Calculated properties

According to r2SCAN+rVV10, the added Ni atom (originally bonded to 3 Ni) carrying 2 Cl and 1 py (py = pyridine) on Ni(111) with an adatom (1.30 nm² cell) (remark: a state may be metastable) has a Bader charge of the Ni atom of 0.72 e, a total Bader charge of the ligands of -1.75 e, an outward displacement of the Ni atom of 0.33 Å, a length of the Ni atom's shortest bond to the surface of 2.40 Å and a number of the Ni atom's remaining bonds to the surface of 2.